Calculated properties

| Formula | System | Functional | Remark | Result |
|---|---|---|---|---|
| diamond cubic elemental silicon | interstitial Au atom, charge 0, spin 1/2, about Td symmetry, nucleus: Si with 4 Si at 2.35 to 2.44 Å and 1 Au at 2.77 Å, 2.77 Å from the atom with the most spin, mean of 6 alike | hybrid DFT (HSE06) | this charge is never the stable one; probably depends on the cell's size | net spin within the atom's Voronoi cell 0.013 electrons; l = 0 projected spin population in the atom's PAW sphere 0.002 electrons; d-projected spin magnetization within the atom's PAW sphere 0.002 electrons |
| 4H-carborundum | silicon–carbon divacancy, 4H polytype, charge +1, spin 3/2, on the hexagonal site of C and the hexagonal site of Si, about C3v symmetry, nucleus: Si with 4 C at 1.85 to 1.89 Å, 1.85 Å from the atom with the most spin, mean of 3 alike | DD-PBE0 on HSE06 geometries | a state with opposed spins is lower; not HSE06's ground state | net spin within the atom's Voronoi cell 0.009 electrons |
| ferroelectric orthorhombic hafnium(IV) oxide | Hf-site Si, charge +1, spin 1/2, about C1 symmetry, nucleus: Hf with 7 O at 2.01 to 2.48 Å, 2.48 Å from the atom with the most spin | PBEsol on HSE06 geometries | the electron may be partly the host's own | net spin within the atom's Voronoi cell -0.003 electrons |